Calculated properties

ωB97X-D3(BJ) run on Ta(CH3)F4···Ga(CH3)2F product complex formed by gas-phase ligand exchange between TaF5 and Ga(CH3)3, total electron spin 0 finished: Ta-F distance (bond that the reaction breaks) = 2.09 Å, Ta-F Mayer bond order (bond that the reaction breaks) = 0.50, Ga-C distance (bond that the reaction breaks) = 4.71 Å, Ga-C Mayer bond order (bond that the reaction breaks) = 0.00, Ta-C distance (bond that the reaction forms) = 2.14 Å, Ta-C Mayer bond order (bond that the reaction forms) = 1.11